Calculated properties

Calculations on a Cr-for-Ga substitution in beta-gallium oxide (octahedral Ga site, neutral, 3 unpaired electrons, 1e20 defects/cm³) with HSE06 (partly with r2SCAN force constants) + T-matrix and Boltzmann transport (remark: the same calculation in r2SCAN missed its lab check; leaves out scattering by the defect's spin or reorientation; the longest shear waves are probably too slow) yield a mean phonon-defect scattering rate at 1 THz (force-constant perturbation only) of 0.039 ns⁻¹.
Calculations on a Na interstitial in silicon (charge +1, no free-carrier scattering, 1e20 defects/cm³) with PBEsol (partly with r2SCAN force constants) + T-matrix and Boltzmann transport (remark: the same calculation in r2SCAN missed its lab check on dopants that give free carriers) yield a mean phonon-defect scattering rate at 1 THz (force-constant perturbation only) of 0.026 ns⁻¹, a mean phonon-defect scattering rate at 1.5 THz (force-constant perturbation only) of 0.15 ns⁻¹, a mean phonon-defect scattering rate at 2 THz (force-constant perturbation only) of 0.54 ns⁻¹, a mean phonon-defect scattering rate at 3 THz (force-constant perturbation only) of 12 ns⁻¹, a mean phonon-defect scattering rate at 4 THz (force-constant perturbation only) of 56 ns⁻¹ and a mean phonon-defect scattering rate at 6 THz (force-constant perturbation only) of 140 ns⁻¹.
With HSE06 (partly with r2SCAN force constants) + T-matrix and Boltzmann transport, we obtain for Zr on Ge's site in zinc-blende GeSi [F-43m] (ordered model, neutral, Zr relaxed off the site, 1e20 defects/cm³) (remark: the same calculation in r2SCAN missed its lab check; from a small supercell, whose images affect the defect strongly; the real, disordered material conducts heat much less well) a mean phonon-defect scattering rate at 0.5 THz (force-constant perturbation only) of 0.042 ns⁻¹, a mean phonon-defect scattering rate at 1 THz (force-constant perturbation only) of 0.73 ns⁻¹, a mean phonon-defect scattering rate at 1.5 THz (force-constant perturbation only) of 4.7 ns⁻¹, a mean phonon-defect scattering rate at 2 THz (force-constant perturbation only) of 27 ns⁻¹, a mean phonon-defect scattering rate at 3 THz (force-constant perturbation only) of 110 ns⁻¹ and a mean phonon-defect scattering rate at 4 THz (force-constant perturbation only) of 72 ns⁻¹.
Calculations on a substitutional Se dopant in carbon [Fd-3m, #227] (charge +2, no free-carrier scattering, 1e20 defects/cm³) with r2SCAN + T-matrix and Boltzmann transport (remark: this method missed its lab check on dopants that give free carriers) yield a mean phonon-defect scattering rate at 4 THz (force-constant perturbation only) of 0.055 ns⁻¹, a mean phonon-defect scattering rate at 6 THz (force-constant perturbation only) of 0.30 ns⁻¹, a mean phonon-defect scattering rate at 8 THz (force-constant perturbation only) of 1.1 ns⁻¹, a mean phonon-defect scattering rate at 12 THz (force-constant perturbation only) of 7.2 ns⁻¹, a mean phonon-defect scattering rate at 16 THz (force-constant perturbation only) of 48 ns⁻¹ and a mean phonon-defect scattering rate at 24 THz (force-constant perturbation only) of 60 ns⁻¹.
Calculations on a Ta-for-B substitution in c-boron phosphide (charge +2, Ta relaxed off the site, no free-carrier scattering, 1e20 defects/cm³) with HSE06 (partly with r2SCAN force constants) + T-matrix and Boltzmann transport (remark: the same calculation in r2SCAN missed its lab check on dopants that give free carriers; from a small supercell, whose images affect the defect strongly) yield a mean phonon-defect scattering rate at 1.5 THz (force-constant perturbation only) of 0.12 ns⁻¹, a mean phonon-defect scattering rate at 2 THz (force-constant perturbation only) of 0.37 ns⁻¹, a mean phonon-defect scattering rate at 3 THz (force-constant perturbation only) of 2.0 ns⁻¹, a mean phonon-defect scattering rate at 4 THz (force-constant perturbation only) of 7.2 ns⁻¹, a mean phonon-defect scattering rate at 6 THz (force-constant perturbation only) of 82 ns⁻¹ and a mean phonon-defect scattering rate at 8 THz (force-constant perturbation only) of 160 ns⁻¹.
Calculations on a N-for-P substitution in indium phosphide (neutral, 1e20 defects/cm³) with HSE06 (partly with r2SCAN force constants) + T-matrix and Boltzmann transport (remark: the same calculation in r2SCAN missed its lab check) yield a mean phonon-defect scattering rate at 0.5 THz (force-constant perturbation only) of 0.0049 ns⁻¹, a mean phonon-defect scattering rate at 1 THz (force-constant perturbation only) of 0.17 ns⁻¹, a mean phonon-defect scattering rate at 1.5 THz (force-constant perturbation only) of 2.5 ns⁻¹, a mean phonon-defect scattering rate at 2 THz (force-constant perturbation only) of 21 ns⁻¹ and a mean phonon-defect scattering rate at 3 THz (force-constant perturbation only) of 90 ns⁻¹.
Calculations on a Bi-for-Ga substitution in gallium arsenide (neutral, 1e20 defects/cm³) with r2SCAN + T-matrix and Boltzmann transport (remark: this method missed its lab check) yield a mean phonon-defect scattering rate at 0.5 THz (force-constant perturbation only) of 0.21 ns⁻¹, a mean phonon-defect scattering rate at 1 THz (force-constant perturbation only) of 5.6 ns⁻¹, a mean phonon-defect scattering rate at 1.5 THz (force-constant perturbation only) of 170 ns⁻¹, a mean phonon-defect scattering rate at 2 THz (force-constant perturbation only) of 92 ns⁻¹, a mean phonon-defect scattering rate at 3 THz (force-constant perturbation only) of 43 ns⁻¹ and a mean phonon-defect scattering rate at 4 THz (force-constant perturbation only) of 4.6 ns⁻¹.
With HSE06 (partly with r2SCAN force constants) + T-matrix and Boltzmann transport, we obtain for Fe on Ga's site in wurtzite GaN [P63mc] (charge +1, 4 unpaired electrons, no free-carrier scattering, 1e20 defects/cm³) (remark: the same calculation in r2SCAN missed its lab check on dopants that give free carriers; the defect's scattering is probably a little low; leaves out scattering by the defect's spin or reorientation; from a small supercell, whose images affect the defect strongly) a mean phonon-defect scattering rate at 1 THz (force-constant perturbation only) of 0.083 ns⁻¹, a mean phonon-defect scattering rate at 1.5 THz (force-constant perturbation only) of 0.42 ns⁻¹, a mean phonon-defect scattering rate at 2 THz (force-constant perturbation only) of 1.3 ns⁻¹, a mean phonon-defect scattering rate at 3 THz (force-constant perturbation only) of 5.9 ns⁻¹, a mean phonon-defect scattering rate at 4 THz (force-constant perturbation only) of 15 ns⁻¹ and a mean phonon-defect scattering rate at 6 THz (force-constant perturbation only) of 31 ns⁻¹.
With PBEsol (partly with r2SCAN force constants) + T-matrix and Boltzmann transport, we obtain for an As-for-O substitution in zinc oxide (charge -1, no free-carrier scattering, 1e20 defects/cm³) (remark: the same calculation in r2SCAN missed its lab check on dopants that give free carriers; the defect's scattering is probably a little low) a mean phonon-defect scattering rate at 1.5 THz (force-constant perturbation only) of 9.6 ns⁻¹, a mean phonon-defect scattering rate at 2 THz (force-constant perturbation only) of 63 ns⁻¹, a mean phonon-defect scattering rate at 3 THz (force-constant perturbation only) of 63 ns⁻¹ and a mean phonon-defect scattering rate at 4 THz (force-constant perturbation only) of 65 ns⁻¹.
With r2SCAN + T-matrix and Boltzmann transport, we obtain for a Zn-for-Si substitution in 4H-silicon carbide [P6$_3$mc, #186] (4H polytype, hexagonal (h) Si site, neutral, 2 unpaired electrons, 1e20 defects/cm³) (remark: this method missed its lab check; leaves out scattering by the defect's spin or reorientation; rough, as its electronic state depends on the k-points) a mean phonon-defect scattering rate at 2 THz (force-constant perturbation only) of 0.35 ns⁻¹, a mean phonon-defect scattering rate at 3 THz (force-constant perturbation only) of 1.8 ns⁻¹, a mean phonon-defect scattering rate at 4 THz (force-constant perturbation only) of 6.0 ns⁻¹, a mean phonon-defect scattering rate at 6 THz (force-constant perturbation only) of 48 ns⁻¹, a mean phonon-defect scattering rate at 8 THz (force-constant perturbation only) of 160 ns⁻¹ and a mean phonon-defect scattering rate at 12 THz (force-constant perturbation only) of 130 ns⁻¹.
Calculations on a C-for-O substitution in α-alumina [R-3c, #167] (charge -2, no free-carrier scattering, 1e20 defects/cm³) with r2SCAN + T-matrix and Boltzmann transport (remark: this method missed its lab check on dopants that give free carriers; the defect's scattering is probably a little low; the change in the bonds probably reaches beyond the atoms calculated) yield a mean phonon-defect scattering rate at 2 THz (force-constant perturbation only) of 0.42 ns⁻¹, a mean phonon-defect scattering rate at 3 THz (force-constant perturbation only) of 2.1 ns⁻¹, a mean phonon-defect scattering rate at 4 THz (force-constant perturbation only) of 7.6 ns⁻¹, a mean phonon-defect scattering rate at 6 THz (force-constant perturbation only) of 110 ns⁻¹, a mean phonon-defect scattering rate at 8 THz (force-constant perturbation only) of 150 ns⁻¹ and a mean phonon-defect scattering rate at 12 THz (force-constant perturbation only) of 170 ns⁻¹.
Calculations on P on Ge's site in diamond-cubic Ge [Fd-3m] (charge +1, no free-carrier scattering, 1e20 defects/cm³) with HSE06 (partly with r2SCAN force constants) + T-matrix and Boltzmann transport (remark: the same calculation in r2SCAN missed its lab check on dopants that give free carriers) yield a mean phonon-defect scattering rate at 0.5 THz (force-constant perturbation only) of 0.00074 ns⁻¹, a mean phonon-defect scattering rate at 1 THz (force-constant perturbation only) of 0.015 ns⁻¹, a mean phonon-defect scattering rate at 1.5 THz (force-constant perturbation only) of 0.12 ns⁻¹, a mean phonon-defect scattering rate at 2 THz (force-constant perturbation only) of 2.3 ns⁻¹, a mean phonon-defect scattering rate at 3 THz (force-constant perturbation only) of 10 ns⁻¹ and a mean phonon-defect scattering rate at 4 THz (force-constant perturbation only) of 7.1 ns⁻¹.
Calculations on B on Ga's site in ZnInGaO4 [R3m] (ordered model, neutral, 1e20 defects/cm³) with r2SCAN + T-matrix and Boltzmann transport (remark: this method missed its lab check; the real, disordered material conducts heat much less well) yield a mean phonon-defect scattering rate at 0.5 THz (force-constant perturbation only) of 0.020 ns⁻¹, a mean phonon-defect scattering rate at 1 THz (force-constant perturbation only) of 0.25 ns⁻¹, a mean phonon-defect scattering rate at 1.5 THz (force-constant perturbation only) of 1.4 ns⁻¹, a mean phonon-defect scattering rate at 2 THz (force-constant perturbation only) of 8.1 ns⁻¹, a mean phonon-defect scattering rate at 3 THz (force-constant perturbation only) of 57 ns⁻¹ and a mean phonon-defect scattering rate at 4 THz (force-constant perturbation only) of 75 ns⁻¹.
Calculations on a Ge-for-Sb substitution in aluminum antimonide (charge -1, no free-carrier scattering, 1e20 defects/cm³) with PBEsol (partly with r2SCAN force constants) + T-matrix and Boltzmann transport (remark: the same calculation in r2SCAN missed its lab check on dopants that give free carriers; the defect's scattering is probably a little low) yield a mean phonon-defect scattering rate at 0.5 THz (force-constant perturbation only) of 0.0020 ns⁻¹, a mean phonon-defect scattering rate at 1 THz (force-constant perturbation only) of 0.047 ns⁻¹, a mean phonon-defect scattering rate at 1.5 THz (force-constant perturbation only) of 1.5 ns⁻¹, a mean phonon-defect scattering rate at 2 THz (force-constant perturbation only) of 5.5 ns⁻¹ and a mean phonon-defect scattering rate at 3 THz (force-constant perturbation only) of 2.1 ns⁻¹.
Calculations on Sb on Zr's site in monoclinic ZrO2 [P21/c] (charge +1, no free-carrier scattering, 1e20 defects/cm³) with r2SCAN + T-matrix and Boltzmann transport (remark: this method missed its lab check on dopants that give free carriers; the defect's scattering is probably a little low; the host's anharmonic force constants fit less well than usual) yield a mean phonon-defect scattering rate at 1.5 THz (force-constant perturbation only) of 11 ns⁻¹, a mean phonon-defect scattering rate at 2 THz (force-constant perturbation only) of 70 ns⁻¹, a mean phonon-defect scattering rate at 3 THz (force-constant perturbation only) of 58 ns⁻¹, a mean phonon-defect scattering rate at 4 THz (force-constant perturbation only) of 52 ns⁻¹, a mean phonon-defect scattering rate at 6 THz (force-constant perturbation only) of 65 ns⁻¹ and a mean phonon-defect scattering rate at 8 THz (force-constant perturbation only) of 85 ns⁻¹.
With r2SCAN + T-matrix and Boltzmann transport, we obtain for a Ta-for-Hf substitution in monoclinic hafnium oxide [P2$_1$/c, #14] (charge +1, no free-carrier scattering, 1e20 defects/cm³) (remark: this method missed its lab check on dopants that give free carriers; the defect's scattering is probably a little low; the change in the bonds probably reaches beyond the atoms calculated; the host's anharmonic force constants fit less well than usual) a mean phonon-defect scattering rate at 1.5 THz (force-constant perturbation only) of 0.19 ns⁻¹, a mean phonon-defect scattering rate at 2 THz (force-constant perturbation only) of 0.68 ns⁻¹, a mean phonon-defect scattering rate at 3 THz (force-constant perturbation only) of 4.6 ns⁻¹, a mean phonon-defect scattering rate at 4 THz (force-constant perturbation only) of 9.8 ns⁻¹, a mean phonon-defect scattering rate at 6 THz (force-constant perturbation only) of 14 ns⁻¹ and a mean phonon-defect scattering rate at 8 THz (force-constant perturbation only) of 28 ns⁻¹.